SrWO₄ (001)/AlP (100) stack by r2SCAN+rVV10 -> work of separation 1.55 J/m², shortest distance across 1.84 Å, interface dipole -1.50 eV
a-Mg₀.₇P₀.₃O₁.₄₅/4H-SiC insulator-semiconductor interface by r²SCAN (remark: a learned potential made the glass) -> insulator density 2.707 g/cm³, insulator's optical permittivity 2.442
SmSF (001)/hexagonal Si₃N₄ (10-10) by r2SCAN+rVV10 with HSE06 band edges (remark: 4f levels left out) -> valence offset (film less substrate) 1.06 eV, conduction offset (film less substrate) -2.70 eV
film of Tl₃Ta on a-SiO₂ by r2SCAN with HSE06 band edges (remark: a learned potential made the glass; doubtful) -> hole barrier 5.30 eV
Ni (111)/rock salt-type NaCl (001) by r2SCAN+rVV10 with HSE06 band edges -> electron barrier 2.73 eV
CuGaSe₂ (110)/cubic ZnS (110) by r2SCAN+rVV10 with HSE06 band edges (remark: this method missed its lab check) -> conduction offset (film less substrate) -0.74 eV
Fm-3m BaTe(100) on P-3m1 Sm2O2S(0001) by r2SCAN+rVV10 with HSE06 band edges (remark: 4f levels left out) -> valence offset (film less substrate) 1.52 eV, conduction offset (film less substrate) -0.37 eV
P-3c1 Mg4Nb2O9(0001) on F-43m CdTe(111)B by r2SCAN+rVV10 with HSE06 band edges -> valence offset (film less substrate) -2.80 eV, conduction offset (film less substrate) 1.15 eV
crystalline Hf3AlC4 on amorphous HfO2 with 7 O/nm² between them by r²SCAN (remark: a learned potential made the glass) -> work function of the parted electrode 5.384 eV
a-Be₀.₆Ge₀.₄O₁.₂N₀.₁₃/InAs insulator-semiconductor interface by dielectric-dependent PBE0 (remark: a learned potential made the glass; this method failed its lab check) -> calculated insulator gap 5.937 eV
WP2 on ZnO(0001) by r²SCAN -> interface energy 1.58 J/m²
GaP (100)/Ga₂AsP (001) [zincblende (100)], fit 4 by r2SCAN+rVV10 with dielectric-dependent hybrid r2SCAN band edges (remark: not checked against measurements) -> valence offset (film less substrate) -0.32 eV, conduction offset (film less substrate) 0.14 eV
Ag₃Sn (001)/ZrSiO₄ (110) stack by r2SCAN+rVV10 (remark: this method failed a lab check: work of separation) -> work of separation 0.50 J/m²
Au (100)/Ti₂C (100) stack by r2SCAN+rVV10 -> work of separation 2.73 J/m², shortest distance across 2.52 Å, contact potential 1.28 eV
P-4m2 HgCdTe2(100) [zincblende (110)] on P-4m2 AlGaAs2(112) [zincblende (110)] by r2SCAN+rVV10 -> work of separation 0.51 J/m², shortest distance across 2.50 Å, interface dipole -0.04 eV
CoAl (110)/rock salt-type LiF (001) by r2SCAN+rVV10 -> spacing 2.35 Å
film of crystalline AuTa on a-ZrO₂, with 7 interfacial O atoms per nm² by r2SCAN with HSE06 band edges (remark: a learned potential made the glass; doubtful) -> hole barrier 3.498 eV
film of Bi₃Hf on a-HfO₂ by r2SCAN with HSE06 band edges (remark: a learned potential made the glass; doubtful) -> hole barrier 4.065 eV
P-3m1 CaMg2N2(0001) on P-62m CaAgAs(0001) by r2SCAN+rVV10 with HSE06 band edges -> valence offset (film less substrate) -1.93 eV
I4/mmm TiAl3(101) on P-31m InSiTe3(0001) by r2SCAN+rVV10 with HSE06 band edges (remark: this method failed a lab check: a barrier's change between two metals on one substrate) -> electron barrier 0.03 eV, hole barrier 0.84 eV
YCuO₂ (11-22)/SnF₃ (100) by r2SCAN+rVV10 with HSE06 band edges -> valence offset (film less substrate) 1.78 eV, conduction offset (film less substrate) 1.74 eV
Nb3Sb on CdSe(000-1) by r²SCAN -> interface energy 0.65 J/m²
β-MoTe₂ (001)/Cs₂HgO₂ (110) by r2SCAN+rVV10 with HSE06 band edges (remark: this method failed a lab check: a barrier's change between two metals on one substrate) -> electron barrier 2.66 eV, hole barrier 0.75 eV
Pt3Sn on GaN(000-1) by r2SCAN with HSE06 band edges (remark: this method failed its lab check) -> electron barrier 1.37 eV, hole barrier 1.78 eV
film of largely disordered BaRu on a-HfO₂ by r²SCAN (remark: a learned potential made the glass; this method failed its lab check) -> effective work function 3.299 eV
Se-for-As substitution at the Pd/GaAs interface, Pd(001) on GaAs(001), 1.56 x 10^14 cm^-2 by HSE (remark: the reference site may not be converged; a lone dopant may differ; an idealized interface; the same calculation in r2SCAN failed its lab check on Si and Ge) -> segregation energy (from the interior of GaAs) -1.13 eV
Ca in contact with β-Ga₂O₃ (100) by r2SCAN with HSE06 band edges (remark: this method failed its lab check) -> electron barrier 0.12 eV, hole barrier 4.06 eV
film of Ti₃Zr on a-Al₂O₃ by r²SCAN (remark: a learned potential made the glass) -> work function of the parted electrode 3.485 eV, unrelaxed work of separation 4.460 J/m²
YP (100)/TiO₂ (100) (P4₂/mnm) stack by r2SCAN+rVV10 (remark: this method failed a lab check: work of separation) -> work of separation 0.58 J/m²
YOF (0001)/Na₃OCl (100) by r2SCAN+rVV10 with HSE06 band edges -> valence offset (film less substrate) -1.21 eV, conduction offset (film less substrate) 1.78 eV
YScO₃ (100)/Rh (110) stack by r2SCAN+rVV10 (remark: an idealized interface; this method failed its lab check) -> inverse interface capacitance with relaxed ions 0.3 m²/F, added equivalent oxide thickness with relaxed ions 0.1 Å
RuO₂ (110)/SnO (001) stack by r2SCAN+rVV10 -> shortest distance across 2.00 Å, interface dipole 1.78 eV